First-principles data

Formula, Case, Method, Remark, Result
(H3Si)3N adsorbed on pristine Al(111), "molecular adsorbate, areal density 0.91 nm⁻²", vdW-DF2, the same calculation in r2SCAN+rVV10 missed its lab check, Ead (negative values indicate attraction to the surface) -0.47 eV
"fluorinated α-Al2O3(0001), with 15.3 F per nm²", "ligand transfer F* + AlCl2(CH3) → Cl* + AlFCl(CH3), which hands Cl to a top Al atom (originally bonded to 3 O and 3 F), 1.37 nm² cell", HSE06-D3(BJ)//r2SCAN+rVV10, not checked against measurements; a surface atom is also pulled from its site; the product has a lower form, reaction energy from the separated reactants to the separated products 2.53 eV; E_des of the gaseous product 1.81 eV